- substitutionally doped 2H-MoSe2 (P63/mmc, V on Mo, site fraction 12.5%, N_V = 2.0×10²¹ cm⁻³), bulk layered material, ordered neutral dopants, lattice constants fixed at pristine r2SCAN+rVV10 values, SOC neglected: TASK on r²SCAN+rVV10 geometries (remark: not checked against measurements) V character of the CBM 12 %, spin splitting at the bottom of the conduction band (E_minority − E_majority) 0.096 eV